First-principles data

Formula  Space group  Method  ΔHf [eV per atom]
BaRh₃As₂  #12  r²SCAN  -0.75
FeSnOS  P4/nmm  r²SCAN  -0.79
NiRh₄Pd  #123  r²SCAN  0.07
Y₄Cu₂S  #12  r²SCAN  -0.76